formula & symmetry & system & functional & remark & change in relaxed cleavage energy per platinum atom (energy of segregation from the crystal to the cleaved surface, negative means embrittlement) [eV] & change in relaxed work of separation ΔW$_{sep}$/W$_{sep}$,0 relative to the pure crystal [%] \\
\hline
rhodium metal & Fm-3m & (111) cleavage with Pt replacing Rh atoms at the fracture plane, 4.0 Pt per nm² or 1 per 4 primitive cells of the plane, neutral cell, cut between atomic planes 2.19 Å apart & PBEsol on rescaled r2SCAN geometries & the same calculation in r2SCAN missed its lab check; may be of another magnetic state & -0.37 & -4.9 \\